First-principles data

tetragonal PtPdGeSi (P4mm) by MACE-MPA-0 (machine-learned potential) (remark: without LO-TO splitting) -> highest zone-center phonon frequency 290 cm-1
tetragonal Ti8Ir3Cu5 (P4mm) by SevenNet-0 (machine-learned potential) -> lowest optical phonon at the zone centre (negative if imaginary) -37.39 cm⁻¹
GeO2 (Fm-3m) by TM -> density of states within about 0.2 eV of the Fermi level 0.059 states/eV per atom
orthorhombic Si4Ge3Sn (Cmm2) by LDA (remark: doubtful: it includes the strain energy of another functional's geometry) -> formation energy 0.07 eV/atom